Simulation summary

SevenNet-l3i5 (machine-learned potential) predicts that CaCoGa4 (space group Pmma) has a lowest optical phonon frequency at Γ (imaginary shown as negative) of 55.29 1/cm.

PBEsol predicts that Hf4C2AsSe (space group P-6m2, no. 187) has a lowest optical phonon frequency at Γ (imaginary shown as negative) of 77.58 1/cm.